First-principles data

With GGA-PBEsol, we obtain for ordered Hf0.5Zr0.25Ti0.25O2 (#65) (+2.4% biaxial strain in (010), no Poisson relaxation) a lowest zone-centre optic mode frequency (negative when imaginary) of -93.85 cm-1, a mean clamped-ion dielectric constant of 5.579 and an orientationally averaged refractive index in the long-wavelength limit of 2.362.